DFT results

At the PBE+U level, BaSrMnO₄ (space group Pna2₁) shows a formation energy from the elements of -2.56 eV per atom.

According to DFT-r2SCAN, SrAl₂Si₂ (space group P3̄m1) (remark: doubtful: it includes the strain energy of another functional's geometry) has a formation energy from the elements of -0.36 eV per atom.

According to DFT (LDA), FeCo₂NiB₄ (space group Pm) (remark: doubtful: it includes the strain energy of another functional's geometry) has a formation energy from the elements of -0.46 eV per atom.

At the DFT-PBEsol level, ZnSiN2 (space group P3m1) shows a formation energy from the elements of -0.62 eV per atom.

According to DFT-PBE, Cs6CdZnBr10 (space group I-42m) has a formation energy from the elements of -1.62 eV per atom.

According to DFT-PBEsol, BaSrO₂ (space group R3̄m) has a formation energy from the elements of -1.97 eV per atom.

At the MACE-MPA-0 (machine-learned potential) level, CdIn₂Se₄ (space group Ama2) shows a formation energy from the elements of -0.58 eV per atom.

According to DFT-PBEsol, Sr₂HfTaO₆ (space group P4/mmm) has a formation energy from the elements of -3.19 eV per atom.